Simulation summary

EV93 gives Ge substituting for Si in WRu3Si2 [P4/mmm] (12.5% Ge) a DOS near E<sub>F</sub> (about ±0.4 eV) of 0.440 states/eV per atom.